Computed values

cubic V<sub>6</sub>PtGa (Pm-3, no. 200)
functional: r²SCAN
magnitude of C<sub>Q</sub>(Ga): 0.896 MHz
highest NQR transition frequency for Ga: 0.448 MHz

monoclinic CaAsP (C2, no. 5)
functional: HSE06
calculated bandgap energy: 0.99 eV